Simulation summary

r²SCAN+rVV10+SOC run on YAuSi in P-62m, (10-10) surface, 18.0 Å film finished: theoretical band gap = 0.00 eV
PBE0 run on Zr4Pt4SnGeSi2 in Pm finished: bulk modulus = 163 GPa
DFT-HSE06 run on HfTiV2Se8, neutral antisite Hf on the vanadium sublattice (Hf(V)) in a sheet, relative to the pure elements, supercell of 36 atoms (remark: doubtful: it includes the strain energy of another functional's geometry) finished: defect formation energy = -1.40 eV
SOGGA run on cobalt phosphoselenide in Pbca finished: volume = 14.0 Å³ per atom
BEEF-vdW run on Ba3Cu3Si2 in R-3m, neutral interstitial H (H(i)), periodic cell with 32 atoms finished: density of states within about 0.4 eV of the Fermi level = 0.392 states/eV per atom
r²SCAN+D4 run on CaMg5P4 in P-3m1 finished: theoretical smallest direct gap = 2.636 eV
DFT-PBEsol run on MgHf2Ni2 in P4/mbm, (100) face, 10.8 Å thick film finished: density of states within about 0.2 eV of the Fermi level = 0.824 states/eV per atom
N12 run on FeCoHfSi2 in I-4m2, neutral Co-on-Fe antisite, 25-atom cell finished: density of states within about 0.4 eV of the Fermi level = 0.541 states/eV per atom
DFT-PBEsol run on PdCu8, (100) film, thickness ≈ 12 Å, indexed as {110} in the underlying cubic cell, Zn substituted for the outermost Cu finished: work function = 4.12 eV
DFT-r2SCAN run on WO3 in P4/nmm, Ti substituting for W, 1 in 8 finished: lattice constant a = 5.325 Å, lattice constant c = 3.935 Å, mean distance from the doped site to its 5 nearest neighbours = 1.903 Å, change in volume per atom = 0.060 %
DFT-r2SCAN run on TaPd14Cu in P4/mmm, neutral antisite Cu on the Pd sublattice (Cu(Pd)) (site 3 of 5), periodic cell with 32 atoms finished: density of states within about 0.4 eV of the Fermi level = 0.916 states/eV per atom
DFT-HSE06 run on Ni3Cu in Imm2, (100) surface, 3.7 Å film finished: net moment = 0.70 μB per atom
HISS run on ZrSb in Cmcm finished: density of states within about 0.4 eV of the Fermi level = 0.442 states/eV per atom
HSE03 run on IrNiCu4 in P4/mmm, (110) face, 9.2 Å thick film (remark: doubtful: it includes the strain energy of another functional's geometry) finished: surface energy = 1.90 J/m²
DFT-HSE06 run on zincblende gallium phosphide in F-43m, Ru substituting for Ga (Ru(Ga)), substituted fraction x = 1/27 finished: largest spin moment on one atom = 0.380 μB
DFT-PBEsol run on Mg2GaPN4 in Pmn2_1 finished: bulk modulus = 164 GPa
PBEsol+DMFT run on LaCoBC in Cc finished: largest lasting moment of a d shell in the paramagnet = 0.349 μB, largest instantaneous moment of a d shell = 1.491 μB, mass enhancement of the quasiparticles = 1.495
DFT-PBEsol run on LaYSbTe in R3m, neutral Sb vacancy (V(Sb)), periodic cell with 28 atoms finished: density of states within about 0.4 eV of the Fermi level = 0.512 states/eV per atom
DFT-PBEsol run on HfVTa2Ge2 in I4mm finished: bulk modulus = 168 GPa
DFT-PBEsol run on MgYPdAg in F-43m, (110) face, 12.0 Å thick film finished: surface energy = 1.07 J/m²
PET-OMAD-S (machine-learned potential) run on CV2 in P-3m1, Ir substituting for vanadium (Ir(V)), substituted fraction x = 1/18 finished: substitution energy = 1.23 eV
DFT-PBEsol run on Sn2MnTe4 in C2/m, (100) face, 6.8 Å thick film finished: density of states within about 0.2 eV of the Fermi level = 0.407 states/eV per atom, spin polarisation near the Fermi level = 36.49 %, largest spin moment on one atom = 3.663 μB
DFT-HSE06 run on Magnéli phase Ti6O11 in P-1, Bi substituting for Ti (Bi(Ti)) (site 5 of 6), substituted fraction x = 1/12 finished: density of states within about 0.4 eV of the Fermi level = 0.117 states/eV per atom, spin polarisation near the Fermi level = 57.58 %, net spin moment of the cell = 3 μB, largest spin moment on one atom = 0.648 μB
DFT (LDA) run on Sc4Pt2AuAg in R-3m, neutral interstitial H (H(i)), relative to the pure elements, supercell of 32 atoms (remark: doubtful: it includes the strain energy of another functional's geometry) finished: defect formation energy = -0.50 eV